Simulation summary

Q: What does PET-OMat-S (machine-learned potential) give for a neutral K-on-Na antisite (site 2 of 2) in KNa2AsI6 [R3] (40-atom cell, from the pure elements)?
A: The E_form is -0.39 eV.

Q: What does SevenNet-l3i5 (machine-learned potential) give for a Zr-for-Ta substitution (Zr_{Ta}) (site 1 of 4) in cubic Ta15W [Pm-3m, No. 221] (1 in 30)?
A: The substitution energy E_sub is 0.44 eV.

Task: estimate the HSE06 result for orthorhombic Hg2Zn3S2Te3(010) surface [Imm2, No. 44] (4.2 Å film).
Answer: calculated min. direct gap 1.842 eV

Task: estimate the LDA result for monoclinic YFe4P11Se [Cm, No. 8].
Answer: calculated ε(lowest unoccupied) − ε(highest occupied) 0.000 eV

Task: estimate the HSE06 result for orthorhombic TiCo6Al5(010) surface [Cmmm, No. 65] (18.1 Å film).
Answer: density of states within about 0.2 eV of the Fermi energy 0.275 states/eV per atom

Task: estimate the r2SCAN result for CrPd3 [Pm-3m].
Answer: magnetic moment per atom 0.79 Bohr magnetons per atom

Task: estimate the HSE06 result for orthorhombic Sc3NiC4 [Immm, No. 71].
Answer: density of states within about 0.4 eV of the Fermi energy 0.168 states/eV per atom

Task: estimate the PBEsol result for tetragonal CaNi4Si2(001) surface [P42/mnm, No. 136] (5.4 Å film).
Answer: electron work function 3.97 eV

Q: What does r2SCAN give for the neutral Ga vacancy (V_{Ga}) (site 4 of 4) in monoclinic InGa4AsSb4 [Cm, No. 8] (30-atom cell)?
A: The calculated maximum gap around the Fermi energy is 0.400 eV and the calculated ε(lowest unoccupied) − ε(highest occupied) is 0.000 eV.

Q: What does r2SCAN give for rhombohedral Cs3GaF6(11-20) surface [R-3, No. 148] (10.1 Å film) (remark: doubtful: the cells may differ in a second way, such as a distortion that only some of them made, so their differences needn't come from the stated change)?
A: The electron affinity χ is 1.21 eV.

Q: What does r2SCAN give for a Mn-for-Cu substitution (Mn_{Cu}) (12-fold site) in monoclinic Ag5Cu3 [C2/m, No. 12] (1 in 9) (remark: doubtful)?
A: The density of states within about 0.4 eV of the Fermi energy is 0.273 states/eV per atom.

Q: What does r2SCAN+rVV10 give for rhombohedral Ta7Cr6(10-11) surface [R-3m, No. 166] (12.6 Å film)?
A: The surface energy γ is 3.57 J m⁻².

Task: estimate the HSE12 result for a Si-for-Cd substitution (Si_{Cd}) in Sr2PbO4-type Cd2SnO4 (1 in 8) (remark: doubtful).
Answer: total spin moment per cell 0.500 μB and largest single-site spin moment (m_max) 0.228 μB

Q: What does PBEsol+D3(BJ) give for the neutral Mg vacancy (V_{Mg}) in monoclinic KLiMgO2 [C2/m, No. 12] (30-atom cell)?
A: The total spin moment per cell is 2 μB and the largest single-site spin moment (m_max) is 0.539 μB.

Q: What does r2SCAN give for tetragonal SrMnGe(100) surface [P4/nmm, No. 129] (6.0 Å film)?
A: The electron work function is 2.81 eV.

Q: What does GFN1-xTB (tight binding) give for monoclinic Ag2HgBr2I2 [C2, No. 5]?
A: The calculated maximum gap around the Fermi energy is 3.164 eV and the calculated ε(lowest unoccupied) − ε(highest occupied) is 3.164 eV.

Q: What does r2SCAN+rVV10 give for rhombohedral TaS2 [R-3m, No. 166]?
A: The lattice parameter a is 3.365 Å and the lattice parameter c is 36.09 Å.
Experiment gives it a = 3.335, c = 35.85 Å (6R).

Q: What does PBEsol give for In3NP2 [Cmc21]?
A: The mean atomic volume is 21.6 A^3/atom.

Q: What does HSE12s give for trigonal Cs2LiCrBr6 [P-3m1, No. 164]?
A: The magnetic moment per atom is 0.30 Bohr magnetons per atom.

Q: What does PBEsol give for a S-for-O substitution (S_{O}) in rhombohedral RbYbO2 [R-3m, No. 166] (1 in 14)?
A: The density of states within about 0.4 eV of the Fermi energy is 2.880 states/eV per atom.

Task: estimate the vdW-DF2 result for the (11-20) surface of BaLa2Co [R-3m] (6.0 Å film).
Answer: density of states within about 0.2 eV of the Fermi energy 1.237 states/eV per atom

Q: What does SCAN+rVV10 give for a neutral interstitial H atom (H_{i}) in trigonal Hf3VC2As2 [P3m1, No. 156] (32-atom cell, from the pure elements) (remark: doubtful: it includes the strain energy of another functional's geometry)?
A: The E_form is 0.39 eV.

Task: estimate the PBEsol result for cubic ScRh3(311) surface [Pm-3m, No. 221] (5.8 Å film).
Answer: surface energy γ 2.51 J m⁻²

Task: estimate the LDA result for hexagonal MgAg3Zn3(0001) surface [P63/m, No. 176] (9.0 Å film).
Answer: electron work function 4.32 eV

Task: estimate the r2SCAN result for tetragonal TaNb2CrN2(100) surface [P4/nmm, No. 129] (6.1 Å film).
Answer: average nearest-neighbor distance 2.055 Å, film thickness (nucleus to nucleus) 4.843 Å and minimum nearest-neighbour distance 1.948 Å

Task: estimate the HSE06 result for a Cs-for-Ba substitution (Cs_{Ba}) (site 2 of 3) in rhombohedral Ba5La3S8 [R-3m, No. 166] (1 in 10) (remark: doubtful: it includes the strain energy of another functional's geometry).
Answer: substitution energy E_sub 1.91 eV

Q: What does r2SCAN+D3(BJ) give for a neutral interstitial Li atom (Li_{i}) in trigonal Hf2SeTe3 [P-3m1, No. 164] (36-atom cell, from the pure elements)?
A: The E_form is -1.49 eV.

Q: What does r2SCAN+SOC give for the (001) surface of AgNO3 [P21212] (15.3 Å film)?
A: The ionization potential (IP) is 6.67 eV.

Q: What does PBEsol give for tetragonal Cd2Hg2ZnSe5(100) surface [I-4m2, No. 119] (4.2 Å film)?
A: The electron affinity χ is 4.02 eV.

Task: estimate the r2SCAN result for monoclinic Cd3SSe2(010) surface [Cc, No. 9] (12.7 Å film).
Answer: ionization potential (IP) 6.02 eV

Task: estimate the HSE06+D3(BJ) result for tetragonal NbF4 [I4/mmm, No. 139].
Answer: density of states within about 0.2 eV of the Fermi energy 0.263 states/eV per atom

Q: What does LDA give for the (001) surface of clinopyroxene CaZnGe2O6 [C2/c] (10.5 Å film) (remark: doubtful: it includes the strain energy of another functional's geometry)?
A: The surface energy γ is 1.08 J m⁻².